rMGGAC run on PbB₂O₃F₂ (space group No. 157), neutral vacant F site, 24 atoms per supercell finished: net spin magnetisation per cell = 0.996 μB, max. atomic spin moment m_s = 0.089 μB